Computed values

DD-r2SCAN gives La on Al's site in alpha-Al2O3 (R-3c) (net spin 2 μB at charge +2 and 1 μB at charge +1) (remark: such values missed their lab check) a PL FWHM (0 K, electron capture, initial charge +2) of 0.81 eV.

transition-state theory with Eckart tunneling on ωB97M-V//ωB97X-D3(BJ) predicts that the gas-phase ligand exchange NbBr5 + SiH2Cl2 → NbHBr4 + SiHBrCl2 (remark: not checked against measurements) has a log10(k∞/k_coll) at 100 °C of -14.7, a log10(k∞/k_coll) at 200 °C of -12.9, a log10(k∞/k_coll) at 300 °C of -11.7 and a log10(k∞/k_coll) at 400 °C of -10.8.

HSE06 ΔSCF on r2SCAN+rVV10 geometries predicts that a C atom (in a molecule with no bond to the surface; bonded to 3 H and N; one of 2 alike) of intact adsorbed 1,3-dimethylimidazol-2-ylidene on α-cristobalite SiO2(101) surface with 2.4 OSi(CH3)3 and 2.4 OH groups per nm² (surface coverage 0.61 nm⁻²) (remark: not checked against measurements; one of several forms of this termination) has a core-level C 1s binding-energy shift (relative to C bonded to 3 H and N in gaseous IMe) of -0.56 eV.

RPBE on rescaled r2SCAN geometries gives oxygen trapped by the titanium vacancy in cubic RuTi (Pm-3m) (O surrounded by 1 Ru and 4 Ti, one Ru transferred from the Ru to the Ti sublattice, including the cost of creating the vacancy, O from H2O decomposition with H2 evolution, removed Ti relative to the pure element) (remark: not checked against measurements) an E_sol (no ZPE) of 3.53 eV and a ΔE_sol (with r2SCAN ZPE correction) of 3.32 eV.

r2SCAN ΔSCF on r2SCAN+rVV10 geometries gives an N atom (in C12H29N3Ta; bonded to C and Ta; accepting an H bond from O) of the adsorbed product of the step O-H* + Ta(NtBu)(NEt2)3 → O-Ta(NtBu)(NEt2)2* + HNEt2 on hydroxylated hexagonal La2O3(0001), with 10.0 OH per nm² (coverage 0.83 per nm²) (remark: not checked against measurements; one of several forms of this termination; the surface is metastable, as it has a lower form; the product may have lower forms; a little less sure, as it converged slowly) a core-level N 1s binding-energy shift (relative to N bonded to C and Ta in gaseous Ta(NtBu)(NEt2)3) of -1.87 eV and a final-state (screening) part of the N 1s shift (relative to N bonded to C and Ta in gaseous Ta(NtBu)(NEt2)3) of -0.89 eV.

LAK on r2SCAN geometries predicts that an In atom (bonded to 6 O at 2.10 to 2.53 Å) in amorphous In-Ga-Zn oxide (In:Ga:Zn = 2:1:3) (defect-free, quenched sample 7) (remark: such values missed their lab check, which had only other elements; a learned potential made the glass) has a quadrupole coupling constant C_Q of ¹¹⁵In of 164 MHz.

r2SCAN on PBEsol geometries gives randomly placed Ti atoms on Ta sites in Ta (Im-3m) (6.0 per 100 lattice sites) an electronic density of states at the Fermi energy, N(EF) of 1.2 states/(eV atom).

r2SCAN predicts that an Ti atom inserted into amorphous SiO2 (q = +2, ensemble mean over amorphous models, lowest-energy site in each) (remark: this method missed its lab check; a learned potential made the glass) has a NN distance around Ti of 2.11 angstrom.